r2SCAN+rVV10 gives actinium phosphide in Fm-3m, cubic a density ρ of 6.88 g cm⁻³, an energy above the convex hull of competing phases of -246 meV/atom and a cohesive energy of the solid of 5.44 eV/atom.
PBEsol gives Nb3Sc6C8 in P-31m, trigonal a density ρ of 5.03 g cm⁻³ and a total DOS at the Fermi energy of 0.35 per eV per atom.
r2SCAN gives V2TiC2 in Immm, orthorhombic a density ρ of 5.22 g cm⁻³, an energy above the convex hull of competing phases of 13 meV/atom, a cohesive energy of the solid of 6.58 eV/atom and a total DOS at the Fermi energy of 0.36 per eV per atom.
r2SCAN+rVV10 gives Ca10Sb2Te7 in I-4m2, tetragonal a density ρ of 4.15 g cm⁻³ and a cohesive energy of the solid of 4.09 eV/atom.